Simulation summary

Task: estimate the PBEsol ΔSCF on HSE06 geometries result for a C atom (bonded to 1 H at 1.09 Å and 3 Si at 2.00 to 2.02 Å; 3.0 Å from the defect's centre; 0.5 Å into the amorphous SiO2 from the interface at the Si face (0001) of 4H-SiC) at an O vacancy (charge 0; 2.0 Å into the amorphous SiO2 from the interface at the Si face (0001) of 4H-SiC) in a stack of nitrided SiO2 on the polar faces of 4H-SiC (remark: atoms' shifts narrowly missed their lab check; one small model of the interface).
Answer: core-level C 1s binding-energy shift (relative to the same atom without the defect) 0.12 eV, initial-state part of the C 1s shift (relative to the same atom without the defect) 0.16 eV and final-state (screening) part of the C 1s shift (relative to the same atom without the defect) -0.04 eV

Task: estimate the ωB97M-V//ωB97X-D3(BJ) result for the gas-phase dissociation Pt(OAc)⁻ (rearranged) → Pt + OAc⁻ (remark: not checked against measurements; a ground state's spin is unsure).
Answer: dissociation energy at 0 K 1.77 eV

Task: estimate the RPBE//r²SCAN+rVV10 result for the reaction O-H* + O-Zr(NEtMe)3* → (O)2Zr(NEtMe)2* + HNEtMe (later ligand exchange; following O-H* + Zr(NEtMe)4 → O-Zr(NEtMe)3* + HNEtMe; the grafted Zr is bonded to one O and one OH of the surface) on amorphous InGaZnO4 with an areal OH density of 6.9 groups/nm² (1.16 nm² slab cell) (remark: r2SCAN+rVV10 missed its lab check on barriers; a higher saddle may lie on the way; may be largely strain; one patch of a glass that a learned potential made; the saddle covers only a later part of the step; the saddle may be that of another motion).
Answer: activation barrier (from the start of the path) 0.16 eV

Task: estimate the PBEsol on rescaled r²SCAN geometries result for cleavage through a sheet of interstitial F in the (111) plane of Al (Fm-3m) (3.63 F per nm² or 1 per 4 primitive cells of the plane, neutral cell, cut between atomic planes 2.30 Å apart) (remark: not checked against measurements).
Answer: change in the relaxed work of separation per F atom (its segregation energy from the crystal to the new surface, negative if it embrittles) -1.94 eV, relative change in the relaxed work of separation (from the pure crystal's) -56.9 % and relaxed work of separation (both faces together) 0.843 J/m²